Simulation summary

Co₂PdPt₂ [C2/m] (with the lattice vectors of Co₂PdNi₂) was studied in optPBE-vdW, where its net magnetic moment equals 0.83 μB per atom. MgCdS2 [P4/mmm] (on the lattice of MgCdSe2) was studied in HSE, where its theoretical band gap equals 1.20 eV. Within r²SCAN, SnGeSc₄Se₈ [R3m] is found to have a volume of 26.7 Å³ per atom. Within rVV10, carbon disulfide [Cmce] (remark: doubtful) is found to have a hole mass (harmonic mean over directions) of 1.036 m_e. Ba₃Mg₃In₂Ga [P6̄2m] was studied in PET-OMAD-S (machine-learned potential), where its bulk modulus equals 26 GPa. Within r²SCAN, Fe3Ge [Pm-3m] (spins parallel) is found to have a net magnetic moment of 1.94 μB per atom. In the lab, Fe3Ge (cubic L1_2 (ε1), Pm-3m) shows a saturation moment per atom of 1.65 μB (0 K). Within r²SCAN, Ba5Al6 [P-6m2] is found to have a volume of 32.6 Å³ per atom. Within LAK, InBN₂ [P3m1] is found to have a density of states within about 0.4 eV of the Fermi level of 0.464 states/eV per atom.